When anatase (TiO2) (+3% biaxial strain in the (100) plane, other dimensions held) is calculated with Buckingham (force field), the energy relative to the unstrained cell is 24.65 meV/atom and the mean in-plane stress, positive in tension is 10.66 GPa.
We ran PBEsol on Al2PAs (#156) (-2.4% uniaxial strain along [0001], other dimensions held) and found that its energy relative to the unstrained cell is 6.426 meV/atom and its uniaxial stress, positive in tension is -3.942 GPa.
We ran MACE-MPA-0 (machine-learned potential) on vanadium germanide (VGe3) (#223) (+0.8% uniaxial strain along [111]) and found that its energy relative to the unstrained cell is 0.258 meV/atom and its uniaxial stress, positive in tension is 0.708 GPa.
When an ultrathin sheet of C (-1% uniaxial strain in its plane, at right angles to a shortest lattice vector) is calculated with PBE (remark: doubtful: the k-mesh, or the interpolation on it, may be too coarse), the energy relative to the unstrained cell is 2.179 meV/atom and the uniaxial stress, positive in tension is -3.036 N/m.
We ran SevenNet-l3i5 (machine-learned potential) on platinum palladium silicide (PtPdSi) (#6) (+2.25% biaxial strain in the (001) plane, other dimensions held) and found that its energy relative to the unstrained cell is 17.41 meV/atom and its mean in-plane stress, positive in tension is 7.870 GPa.
We ran PET-OMAD-S+D3(BJ) (machine-learned potential) on TiSO5 (#62) (+4.5% shear strain between [100] and [001]) and found that its energy relative to the unstrained cell is 1.462 meV/atom and its shear stress is 1.467 GPa.
When CdCl2-type NiCl2 (-1% biaxial strain in the (0001) plane) is calculated with PET-OMat-S+D3(BJ) (machine-learned potential), the energy relative to the unstrained cell is 1.391 meV/atom and the mean in-plane stress, positive in tension is -1.175 GPa.
When half-Heusler MgCuSb (+1.5% biaxial strain in the (001) plane, other dimensions held) is calculated with PET-MAD-S 1.6 (machine-learned potential), the energy relative to the unstrained cell is 3.999 meV/atom and the mean in-plane stress, positive in tension is 2.097 GPa.
We ran CHGNet 0.3.0 (machine-learned potential) on Ti3SeS2 (#8) (+0.8% uniaxial strain along [100]) and found that its energy relative to the unstrained cell is 0.248 meV/atom and its uniaxial stress, positive in tension is 0.663 GPa.
When Pb10S9Se (C2/m) (+1.5% uniaxial strain along [001]) is calculated with PET-OMAD-S (machine-learned potential), the energy relative to the unstrained cell is 0.773 meV/atom and the uniaxial stress, positive in tension is 0.640 GPa.
When HfSiO4 (#216) (-3.6% uniaxial strain along [111], other dimensions held) is calculated with r²SCAN+SOC, the energy relative to the unstrained cell is 14.27 meV/atom and the uniaxial stress, positive in tension is -5.494 GPa.
When barium calcium osmium oxide (Ba2CaOsO6) (#225) (+1.5% biaxial strain in the (111) plane) is calculated with PET-OMat-S (machine-learned potential), the energy relative to the unstrained cell is 3.746 meV/atom and the mean in-plane stress, positive in tension is 2.597 GPa.
We ran RPBE on LiGaAsCl (I212121) (+2% biaxial strain in the (010) plane, other dimensions held) and found that its energy relative to the unstrained cell is 2.743 meV/atom and its mean in-plane stress, positive in tension is 0.791 GPa.
We ran GFN1-xTB (tight binding) on gallium aluminum nitride (Ga3AlN4) (#156) (+2.4% shear strain between [0001] and [1-100]) and found that its energy relative to the unstrained cell is 0.959 meV/atom and its shear stress is 0.997 GPa.
We ran PBE+D3(BJ) on ideal beta-cristobalite SiO2 (-2.4% uniaxial strain along [001]) and found that its energy relative to the unstrained cell is 2.274 meV/atom and its uniaxial stress, positive in tension is -1.647 GPa.
When RbYS2 (R-3m) (+2% biaxial strain in the (11-20) plane) is calculated with PET-OMAD-S (machine-learned potential), the energy relative to the unstrained cell is 5.894 meV/atom and the mean in-plane stress, positive in tension is 1.765 GPa.
When GeSi2O6 (#5) (+3.6% biaxial strain in the (010) plane, other dimensions held) is calculated with rigid-ion Morse (force field), the energy relative to the unstrained cell is 9.661 meV/atom and the mean in-plane stress, positive in tension is 3.183 GPa.
We ran r²SCAN+rVV10 on hafnium zirconium sulfide (HfZrS4) (#164) (+4.5% biaxial strain in the (0001) plane) and found that its energy relative to the unstrained cell is 44.68 meV/atom and its mean in-plane stress, positive in tension is 6.672 GPa.
We ran PBEsol on AuTe2I (#51) (-2.4% uniaxial strain along [010]) and found that its energy relative to the unstrained cell is 4.136 meV/atom and its uniaxial stress, positive in tension is -1.888 GPa.
We ran PET-OMat-S (machine-learned potential) on Fe2Co3Ni3 (P-4m2) (+1.5% shear strain between [110] and [001]) and found that its energy relative to the unstrained cell is 1.068 meV/atom and its shear stress is 2.075 GPa.
When SiS2 (#14) (+1% biaxial strain in the (100) plane) is calculated with PBE+D3(BJ), the energy relative to the unstrained cell is 0.877 meV/atom and the mean in-plane stress, positive in tension is 0.613 GPa.
When indium gallium oxide (InGa3O6) (#8) (+0.5% biaxial strain in the (010) plane) is calculated with PBEsol, the energy relative to the unstrained cell is 0.244 meV/atom and the mean in-plane stress, positive in tension is 1.031 GPa.
We ran PET-OMAD-S (machine-learned potential) on Heusler TiFe2Sn (-1% biaxial strain in the (001) plane) and found that its energy relative to the unstrained cell is 2.966 meV/atom and its mean in-plane stress, positive in tension is -3.592 GPa.
We ran PBE on geikielite (MgTiO3) (R-3) (+1% biaxial strain in the (0001) plane) and found that its energy relative to the unstrained cell is 2.337 meV/atom and its mean in-plane stress, positive in tension is 3.828 GPa.
When AlB3N3P (#8) (-1.5% uniaxial strain along [001]) is calculated with PET-OMat-S (machine-learned potential), the energy relative to the unstrained cell is 1.982 meV/atom and the uniaxial stress, positive in tension is -4.993 GPa.
When hexagonal-diamond Ge (+1% uniaxial strain along [11-20]) is calculated with Tersoff (force field), the energy relative to the unstrained cell is 1.003 meV/atom and the uniaxial stress, positive in tension is 1.425 GPa.
We ran vdW-DF-cx on In5N2P3 (#44) (-2.25% uniaxial strain along [100], other dimensions held) and found that its energy relative to the unstrained cell is 4.528 meV/atom and its uniaxial stress, positive in tension is -3.062 GPa.
When tin silicide (SnSi9) (#160) (+1.5% shear strain between [11-20] and [0001]) is calculated with GFN1-xTB (tight binding), the energy relative to the unstrained cell is 0.543 meV/atom and the shear stress is 0.506 GPa.
When intermetallic IrPt2 (#71) (+2% biaxial strain in the (001) plane) is calculated with PET-OMAD-S (machine-learned potential), the energy relative to the unstrained cell is 17.37 meV/atom and the mean in-plane stress, positive in tension is 9.526 GPa.
We ran MACE-MPA-0 (machine-learned potential) on Ga2PAs (#31) (-1% biaxial strain in the (001) plane) and found that its energy relative to the unstrained cell is 1.605 meV/atom and its mean in-plane stress, positive in tension is -1.166 GPa.
We ran PET-OMat-S (machine-learned potential) on tantalum niobium carbide (TaNbC2) (#8) (-0.5% uniaxial strain along [001]) and found that its energy relative to the unstrained cell is 0.311 meV/atom and its uniaxial stress, positive in tension is -1.839 GPa.
When α-Zn3V2O8 (+1.6% biaxial strain in the (100) plane) is calculated with SevenNet-0+D3(BJ) (machine-learned potential), the energy relative to the unstrained cell is 3.392 meV/atom and the mean in-plane stress, positive in tension is 2.985 GPa.